First-principles data

Calculations on TiZn4 (Imma) with r²SCAN yield a mass per unit volume of 7.05 g cm⁻³, a decomposition energy (negative if stable) of 21 meV per atom, an atomization energy per atom of 2.28 eV per atom and a DOS at E<sub>F</sub> of 0.53 per eV per atom.
With r²SCAN, we obtain for the Tc-Co compound Tc<sub>2</sub>Co (Cmcm, #63) a mass per unit volume of 10.75 g cm⁻³, a decomposition energy (negative if stable) of 124 meV per atom, an atomization energy per atom of 5.63 eV per atom and a DOS at E<sub>F</sub> of 0.87 per eV per atom.
With r²SCAN, we obtain for Ta4N5 (I4/m) a mass per unit volume of 13.12 g cm⁻³, a decomposition energy (negative if stable) of 50 meV per atom, an atomization energy per atom of 7.43 eV per atom and a DOS at E<sub>F</sub> of 0.16 per eV per atom.
Calculations on Hg<sub>3</sub>GeO<sub>4</sub> (P1, #1) with r2SCAN+rVV10 yield a mass per unit volume of 8.97 g cm⁻³, a decomposition energy (negative if stable) of 58 meV per atom and an atomization energy per atom of 3.06 eV per atom.